Calculated properties

r2SCAN+rVV10 gives SiH2(NHtBu)2 adsorbed on Si(110), with one H on each top Si atom (associative (non-dissociative) adsorption at 0.60 nm⁻²) an E_def(surface) of 0.01 eV, a deformation energy of the adsorbate of 0.01 eV, an interaction energy of adsorbate and substrate frozen in their adsorbed geometries of -0.51 eV and a nonlocal dispersion contribution to the adsorption energy of -0.39 eV.